Q: What does HSE06 give for Ni on Si's site in Si2CN4 [Aea2]?
A: The distance from the Ni atom to its nearest neighbour, N (charge -2) is 1.94 Å and the displacement of the Ni atom from the lattice site (charge -2) is 0.27 Å.